Simulation summary

Formula	Symmetry	Case	Theory	Remark	Result
rutile TiO2	P42/mnm	Co on Ti's site, net spin 1 μB at charge 0 and 2 μB at charge -1, in a metastable form at charge -1	HSE06 + one-dimensional multiphonon theory	the same atoms are lower as another defect; a lower electronic state was found; depends on the cell's size; the host also self-traps holes; other routes probably dominate; depends on where the coupling is taken; such values missed their lab check badly, and real capture can be far faster	σp (direct multiphonon, 300 K, q = -1) 6e-19 cm²; σp (direct multiphonon, 150 K, q = -1) 8.1e-19 cm²; σp (direct multiphonon, 450 K, q = -1) 5e-19 cm²; direct multiphonon rate coefficient for hole capture at T = 300 K into the defect with initial charge q = -1 4.3e-12 cm³/s; activation energy of the hole capture cross section near 300 K for charge state -1 -0.01 eV
Si-I	-	Bi–Bi defect pair (Bi_{Si}–Bi_{Si}), overall spin moment 1 μB when the defect charge is +1, 0 μB when it is 0	r²SCAN + one-dimensional multiphonon theory with HSE06 coupling	one charge is never the lowest (negative U); it has rearranged away from the named sites; the pair isn't bound at some charges; one vibration describes it poorly; from an extrapolated curve; near or past the s-wave limit, so it only shows fast capture; such values missed their lab check badly, and real capture can be far faster	direct NMP electron capture cross section, 300 K, charge state +1 7.5e-12 cm²
cubic diamond (C)	-	Al–vacancy defect pair (Al_{C}–Va_{C}), overall spin moment 1 μB when the defect charge is 0, 2 μB when it is -1	r²SCAN + one-dimensional multiphonon theory with HSE06 coupling	from an extrapolated curve; other routes probably dominate; such values missed their lab check badly, and real capture can be far faster	σp (direct multiphonon, 300 K, q = -1) 2.1e-21 cm²
baddeleyite-type HfO2	-	N–vacancy defect pair (N_{O}–Va_{O}), at O sites with 3 Hf neighbors (average 2.08 Å) and 3 Hf neighbors (average 2.08 Å), spin moment 0 μB in the +3 charge state and 1 μB in the +2 charge state, with the +2 charge state in a metastable structure	HISS + one-dimensional multiphonon theory with HSE06 coupling	one charge is never the lowest (negative U); other routes probably dominate; depends on where the coupling is taken; such values missed their lab check badly, and real capture can be far faster	direct NMP electron capture cross section, 300 K, charge state +3 1.7e-16 cm²
cubic Sc2O3	Ia-3	vacancy of Sc, on the Sc site with 6 O neighbours at a mean 2.12 Å, net spin 1 μB at charge 0 and 0 μB at charge -1	DD-r²SCAN + one-dimensional multiphonon theory with HSE06 coupling	one charge is never the lowest (negative U); from an extrapolated curve; such values missed their lab check badly, and real capture can be far faster	σp (direct multiphonon, 300 K, q = -1) 1.9e-15 cm²
ordered Hf0.5Zr0.5O2	Pc, monoclinic	vacancy–vacancy defect pair (Va_{O}–Va_{O}), first O site with 2 Hf and 1 Zr neighbours (average 2.11 Å), second O site with 2 Hf and 2 Zr neighbours (average 2.19 Å), total moment 0 μB in the -2 charge state and 1 μB in the -3 state	HSE06 + one-dimensional multiphonon theory	one charge is never the lowest (negative U); the carrier changes its orbital on the way; such values missed their lab check badly, and real capture can be far faster	direct NMP electron capture cross section, 300 K, charge state -2 4.8e-19 cm²; direct NMP electron capture cross section, 150 K, charge state -2 1.8e-20 cm²; direct NMP electron capture cross section, 450 K, charge state -2 2.4e-18 cm²; electron capture coefficient Cn at 300 K by direct multiphonon capture, initial charge state -2 4.1e-12 cm³/s; thermal activation energy of σn near 300 K, electron capture at q = -2 0.11 eV
CuAu-type In0.5Ga0.5As	-	Ga-site Ta, overall spin moment 0 μB when the defect charge is +2, 1 μB when it is +1	HSE06 + one-dimensional multiphonon theory	other routes probably dominate; such values missed their lab check badly, and real capture can be far faster	direct NMP electron capture cross section, 300 K, charge state +2 3.5e-18 cm²; direct NMP electron capture cross section, 150 K, charge state +2 2.2e-19 cm²; direct NMP electron capture cross section, 450 K, charge state +2 1.9e-17 cm²; electron capture coefficient Cn at 300 K by direct multiphonon capture, initial charge state +2 2.1e-10 cm³/s; thermal activation energy of σn near 300 K, electron capture at q = +2 0.11 eV; σp (direct multiphonon, 300 K, q = +1) 9.1e-20 cm²
bixbyite In2O3	Ia-3, cubic	O-site C, overall spin moment 1 μB when the defect charge is +3, 0 μB when it is +2	HSE06 + one-dimensional multiphonon theory	it has rearranged away from the named sites; a lower state was found; one charge is never the lowest (negative U); from an extrapolated curve; near or past the s-wave limit, so it only shows fast capture; such values missed their lab check badly, and real capture can be far faster	direct NMP electron capture cross section, 300 K, charge state +3 8.6e-12 cm²; direct NMP electron capture cross section, 150 K, charge state +3 1.7e-11 cm²; direct NMP electron capture cross section, 450 K, charge state +3 5.5e-12 cm²; electron capture coefficient Cn at 300 K by direct multiphonon capture, initial charge state +3 0.00021 cm³/s; thermal activation energy of σn near 300 K, electron capture at q = +3 -0.03 eV
wurtzite BeO	-	O-site F, overall spin moment 0 μB when the defect charge is -1, 1 μB when it is -2	DD-r²SCAN + one-dimensional multiphonon theory with HSE06 coupling	one charge is never the lowest (negative U); such values missed their lab check badly, and real capture can be far faster	direct NMP electron capture cross section, 300 K, charge state -1 2.2e-19 cm²
ZrSiO4	I41/amd, tetragonal	vacant Si site, overall spin moment 0 μB when the defect charge is -2, 1 μB when it is -3, metastable arrangement when it is -2	r²SCAN + one-dimensional multiphonon theory with HSE06 coupling	one charge is never the lowest (negative U); a lower electronic state was found; the carrier changes its orbital on the way; one vibration describes it poorly; near or past the s-wave limit, so it only shows fast capture; such values missed their lab check badly, and real capture can be far faster	σp (direct multiphonon, 300 K, q = -3) 4.7e-12 cm²
h-BN	P63/mmc	vacancy of B, net spin 1 μB at charge -2 and 0 μB at charge -3, in a metastable form at charge -3	DD-r²SCAN + one-dimensional multiphonon theory with HSE06 coupling	an unsure charge correction; the repulsion is overstated; such values missed their lab check badly, and real capture can be far faster	direct NMP electron capture cross section, 300 K, charge state -2 2.1e-24 cm²
zinc-blende GaAs	F-43m	O on As's site next to a vacancy of As, net spin 0 μB at charge 0 and 1 μB at charge -1	r²SCAN + one-dimensional multiphonon theory with HSE06 coupling	one charge is never the lowest (negative U); the same atoms are lower as another defect; from an extrapolated curve; other routes probably dominate; such values missed their lab check badly, and real capture can be far faster	σp (direct multiphonon, 300 K, q = -1) 1.5e-19 cm²
4H-SiC	P63mc	C on Si's site next to P on Si's site, on the quasi-cubic site of Si and the quasi-cubic site of Si, net spin 0 μB at charge +1 and 1 μB at charge 0	r²SCAN + one-dimensional multiphonon theory with HSE06 coupling	one charge is never the lowest (negative U); such values missed their lab check badly, and real capture can be far faster	σp (direct multiphonon, 300 K, q = 0) 3.8e-23 cm²
zinc blende InP	F-43m, cubic	In interstitial, overall spin moment 0 μB when the defect charge is +3, 1 μB when it is +2	HISS + one-dimensional multiphonon theory with HSE06 coupling	other routes probably dominate; such values missed their lab check badly, and real capture can be far faster	direct NMP electron capture cross section, 300 K, charge state +3 8.8e-23 cm²
MgO	Fm-3m	Cr on Mg's site, net spin 3 μB at charge +1 and 4 μB at charge 0	HSE06 + one-dimensional multiphonon theory	from an extrapolated curve; such values missed their lab check badly, and real capture can be far faster	direct NMP electron capture cross section, 300 K, charge state +1 1.8e-14 cm²; direct NMP electron capture cross section, 150 K, charge state +1 3.5e-14 cm²; direct NMP electron capture cross section, 450 K, charge state +1 1.2e-14 cm²; electron capture coefficient Cn at 300 K by direct multiphonon capture, initial charge state +1 3.4e-07 cm³/s; thermal activation energy of σn near 300 K, electron capture at q = +1 -0.03 eV
m-ZrO2	-	Zr-site Ag, overall spin moment 1 μB when the defect charge is +2, 0 μB when it is +1, metastable arrangement when it is +1	HISS + one-dimensional multiphonon theory with HSE06 coupling	the same atoms are lower as another defect; the host also self-traps holes; such values missed their lab check badly, and real capture can be far faster	σp (direct multiphonon, 300 K, q = +1) 1.7e-18 cm²
α-quartz SiO2	-	F–Hf defect pair (F_{O}–Hf_{Si}), overall spin moment 1 μB when the defect charge is 0, 0 μB when it is -1, metastable arrangement when it is -1	r²SCAN + one-dimensional multiphonon theory with HSE06 coupling	it has rearranged away from the named sites; one charge is never the lowest (negative U); one vibration describes it poorly; other routes probably dominate; such values missed their lab check badly, and real capture can be far faster	σp (direct multiphonon, 300 K, q = -1) 1.1e-20 cm²
antiferrodistortive TiSrO3	-	Ti-site Hg, overall spin moment 1 μB when the defect charge is -1, 0 μB when it is -2	HISS + one-dimensional multiphonon theory with HSE06 coupling	one charge is never the lowest (negative U); the carrier changes its orbital on the way; depends on the cell's size; may include a distortion of the host itself; such values missed their lab check badly, and real capture can be far faster	direct NMP electron capture cross section, 300 K, charge state -1 1.8e-20 cm²
α-Al2O3	R-3c	Zr on Al's site, net spin 0 μB at charge +1 and 1 μB at charge 0	DD-r²SCAN + one-dimensional multiphonon theory with HSE06 coupling	the carrier changes its orbital on the way; from an extrapolated curve; other routes probably dominate; depends on where the coupling is taken; such values missed their lab check badly, and real capture can be far faster	direct NMP electron capture cross section, 300 K, charge state +1 1.8e-18 cm²
wurtzite AlN	P63mc, hexagonal	C–vacancy defect pair (C_{N}–Va_{Al}), overall spin moment 0 μB when the defect charge is 0, 1 μB when it is -1, metastable arrangement when it is -1	HSE06 + one-dimensional multiphonon theory	it has rearranged away from the named sites; one charge is never the lowest (negative U); the same atoms are lower as another defect; depends on where the coupling is taken; such values missed their lab check badly, and real capture can be far faster	direct NMP electron capture cross section, 300 K, charge state 0 4.3e-16 cm²; direct NMP electron capture cross section, 150 K, charge state 0 5.3e-16 cm²; direct NMP electron capture cross section, 450 K, charge state 0 4.4e-16 cm²; electron capture coefficient Cn at 300 K by direct multiphonon capture, initial charge state 0 9.1e-09 cm³/s; thermal activation energy of σn near 300 K, electron capture at q = 0 0.00 eV
β-Ga2O3	C2/m, monoclinic	Zr–vacancy defect pair (Zr_{Ga}–Va_{Ga}), 4-fold O-coordinated Ga site (mean distance 1.84 Å) and 4-fold O-coordinated Ga site (mean distance 1.84 Å), total magnetic moment 2 μB for q = 0 and 1 μB for q = -1	DD-r²SCAN + one-dimensional multiphonon theory with HSE06 coupling	it has rearranged away from the named sites; one charge is never the lowest (negative U); the host also self-traps holes; from an extrapolated curve; other routes probably dominate; such values missed their lab check badly, and real capture can be far faster	σp (direct multiphonon, 300 K, q = -1) 1e-17 cm²
ZnGaInO4	P2/m, monoclinic	Sn–vacancy defect pair (Sn_{Ga}–Va_{Ga}), ordered cation arrangement, net magnetization 2 μB (q = 0), 1 μB (q = -1)	DD-r²SCAN + one-dimensional multiphonon theory with HSE06 coupling	one charge is never the lowest (negative U); the spin is unsure; from an extrapolated curve; such values missed their lab check badly, and real capture can be far faster	direct NMP electron capture cross section, 300 K, charge state 0 5.1e-18 cm²
zinc-blende AlAs	F-43m	interstitial H, net spin 1 μB at charge 0 and 0 μB at charge -1	HSE06 + one-dimensional multiphonon theory	one charge is never the lowest (negative U); from an extrapolated curve; such values missed their lab check badly, and real capture can be far faster	direct NMP electron capture cross section, 300 K, charge state 0 4.5e-16 cm²; direct NMP electron capture cross section, 150 K, charge state 0 4.4e-17 cm²; direct NMP electron capture cross section, 450 K, charge state 0 1.3e-15 cm²; electron capture coefficient Cn at 300 K by direct multiphonon capture, initial charge state 0 8.9e-09 cm³/s; thermal activation energy of σn near 300 K, electron capture at q = 0 0.08 eV
hexagonal La2O3	P-3m1, trigonal	La-site Ti, overall spin moment 0 μB when the defect charge is +1, 1 μB when it is 0	HISS + one-dimensional multiphonon theory with HSE06 coupling	such values missed their lab check badly, and real capture can be far faster	direct NMP electron capture cross section, 300 K, charge state +1 1.9e-14 cm²
wurtzite GaN	P63mc, hexagonal	F–Ge defect pair (F_{N}–Ge_{Ga}), overall spin moment 0 μB when the defect charge is +3, 1 μB when it is +2	DD-r²SCAN + one-dimensional multiphonon theory with HSE06 coupling	one charge is never the lowest (negative U); the pair isn't bound at some charges; one vibration describes it poorly; from an extrapolated curve; near or past the s-wave limit, so it only shows fast capture; such values missed their lab check badly, and real capture can be far faster	direct NMP electron capture cross section, 300 K, charge state +3 4.1e-12 cm²
beta-Si3N4	-	B–Si defect pair (B_{Si}–Si_{N}), 3-fold Si-coordinated N site, mean distance 1.74 Å, total magnetic moment 1 μB for q = -1 and 0 μB for q = -2, metastable configuration for q = -1	r²SCAN + one-dimensional multiphonon theory with HSE06 coupling	one charge is never the lowest (negative U); the same atoms are lower as another defect; from an extrapolated curve; other routes probably dominate; such values missed their lab check badly, and real capture can be far faster	σp (direct multiphonon, 300 K, q = -2) 1.3e-22 cm²
cubic Y2O3	-	O-site Cl, overall spin moment 1 μB when the defect charge is 0, 2 μB when it is -1	HISS + one-dimensional multiphonon theory with HSE06 coupling	such values missed their lab check badly, and real capture can be far faster	direct NMP electron capture cross section, 300 K, charge state 0 9.7e-16 cm²
hexagonal GeO2	-	Ge-site B, overall spin moment 2 μB when the defect charge is +1, 1 μB when it is 0, metastable arrangement when it is +1	HISS + one-dimensional multiphonon theory with HSE06 coupling	the same atoms are lower as another defect; from an extrapolated curve; near or past the s-wave limit, so it only shows fast capture; such values missed their lab check badly, and real capture can be far faster	σp (direct multiphonon, 300 K, q = 0) 2.7e-15 cm²
rutile SnO2	P42/mnm	N on O's site, net spin 0 μB at charge +5 and 1 μB at charge +4	DD-r²SCAN + one-dimensional multiphonon theory with HSE06 coupling	it has rearranged away from the named sites; the same atoms are lower as another defect; an unsure charge correction; from an extrapolated curve; other routes probably dominate; such values missed their lab check badly, and real capture can be far faster	direct NMP electron capture cross section, 300 K, charge state +5 2.6e-20 cm²
zincite (ZnO)	-	O-site C, overall spin moment 1 μB when the defect charge is +3, 0 μB when it is +2, metastable arrangement when it is +3	HSE06 + one-dimensional multiphonon theory	one charge is never the lowest (negative U); from an extrapolated curve; near or past the s-wave limit, so it only shows fast capture; such values missed their lab check badly, and real capture can be far faster	direct NMP electron capture cross section, 300 K, charge state +3 2.6e-13 cm²; direct NMP electron capture cross section, 150 K, charge state +3 1.5e-13 cm²; direct NMP electron capture cross section, 450 K, charge state +3 3.6e-13 cm²; electron capture coefficient Cn at 300 K by direct multiphonon capture, initial charge state +3 6.2e-06 cm³/s; thermal activation energy of σn near 300 K, electron capture at q = +3 0.02 eV
zinc-blende CdTe	F-43m	Re on Cd's site, net spin 1 μB at charge +2 and 0 μB at charge +1	HSE06 + one-dimensional multiphonon theory	other routes probably dominate; such values missed their lab check badly, and real capture can be far faster	σp (direct multiphonon, 300 K, q = +1) 8.6e-22 cm²; σp (direct multiphonon, 150 K, q = +1) 2.3e-22 cm²; σp (direct multiphonon, 450 K, q = +1) 1.4e-21 cm²; direct multiphonon rate coefficient for hole capture at T = 300 K into the defect with initial charge q = +1 1.1e-14 cm³/s; activation energy of the hole capture cross section near 300 K for charge state +1 0.04 eV
cubic ZnS	-	Zn-site Ti, overall spin moment 0 μB when the defect charge is +2, 1 μB when it is +1	HSE06 + one-dimensional multiphonon theory	other routes probably dominate; such values missed their lab check badly, and real capture can be far faster	σp (direct multiphonon, 300 K, q = +1) 2.2e-22 cm²; σp (direct multiphonon, 150 K, q = +1) 4.3e-23 cm²; σp (direct multiphonon, 450 K, q = +1) 4.2e-22 cm²; direct multiphonon rate coefficient for hole capture at T = 300 K into the defect with initial charge q = +1 2.5e-15 cm³/s; activation energy of the hole capture cross section near 300 K for charge state +1 0.05 eV